Simulation summary

Formula & Symmetry & Case & Theory & Remark & Result & measured \\
\hline
sulvanite-type copper tantalum selenide & No. 215 & - & r²SCAN & without LO-TO splitting & top zone-centre optical mode 280 cm^-1 & - \\
Li2GeI4 & Fmm2 & - & r²SCAN & - & enthalpy of formation -0.89 eV atom⁻¹ & - \\
Pb$_2$Pt$_3$O$_8$ & No. 166 & temperature: 300 & Boltzmann equation in PET-MAD, on a structure that the potential relaxed and DFT didn't & - & Tr(κ$_L$)/3 at 300 K (BTE, ML interatomic potential) 7.20 W m⁻¹ K⁻¹; lattice thermal conductivity along the most conductive direction at 300 K from the Boltzmann transport equation with a machine-learned potential 9.55 W m⁻¹ K⁻¹; Boltzmann-transport lattice thermal conductivity κ$_l$ along the poorest-conducting direction at 300 K from a machine-learned force field 2.50 W m⁻¹ K⁻¹; lattice thermal conductivity anisotropy ratio κ$_{max}$/κ$_{min}$ at 300 K (BTE, machine-learned potential) 3.82; mean phonon thermal conductivity κ$_{ph}$ at 300 K for isotopically pure material (Boltzmann transport, machine-learned force field) 7.23 W m⁻¹ K⁻¹; mean ratio of phonon linewidth to phonon frequency at 300 K from the Boltzmann equation with MLIP force constants 1.2 % & - \\
orthorhombic MgSiN2 & Pna21 & - & G0W0 from r2SCAN, before the exciton & - & theoretical G₀W₀ quasiparticle gap (excitonic effects neglected) 6.33 eV & - \\
NaYPt$_2$As$_2$ & No. 194 & - & PBEsol with the coupling to phonons & - & electronic specific heat coefficient γ 14.46 mJ/(mol K²) & - \\
LaAgAl$_2$ & No. 166 & - & linear response in PBEsol & - & electron-phonon coupling constant 0.58 & - \\
IrSbTe & No. 31 & - & r2SCAN+rVV10 & - & crystallographic density D$_x$ 10.64 g/cm³; cohesive energy E$_c$ 4.78 eV atom⁻¹ & IrSbTe (pyrite type, P213): density 11.2 g/cm³ (298 K, ordered, X-ray density) \\
B2CN2 & Cm & - & r2SCAN+rVV10 with independent particles and HSE06's gap, where absorption reaches 1 per μm & by direct transitions alone, 0.05 eV above the indirect gap & photon energy at α = 1 × 10⁴ cm⁻¹ 2.15 eV & - \\
SrIr$_2$S$_4$ & No. 12 & - & r²SCAN & - & volume 20.8 A^3/atom & - \\
Li$_2$LuON & No. 156 & - & DD-r2SCANH with spin-orbit coupling & - & theoretical bandgap energy 5.28 eV & - \\
YCdTl$_2$ & No. 225 & - & r²SCAN & - & volume 25.7 A^3/atom & - \\
K2PdPt2Se4 & Fmmm & - & r2SCAN+rVV10 & - & m$_h$* along the heaviest direction 1.45 m0; vertical energy spacing from the valence band edge to the next band below 0.95 eV; smallest vertical gap to the next band up among states near the conduction band edge 0.68 eV; minimum splitting between the top two valence bands near the VBM 0.73 eV; average effective mass of the heavier carrier 0.67 m0 & - \\
LiYRh$_4$ & No. 216 & - & GGA-PBEsol & - & volume 16.2 A^3/atom & - \\
Na2C2O4 & Fddd & - & r²SCAN & - & net spin moment 0.00 μB/atom & - \\
Zr$_2$Ga$_3$ & No. 43 & - & r²SCAN & - & root-mean-square Fermi speed ⟨v_F²⟩^(1/2) 4.08 10⁵ m/s & - \\
Pd$_4$Zn$_2$GaAl & No. 166 & - & r2SCAN+rVV10 & - & net spin moment 0.00 μB/atom & - \\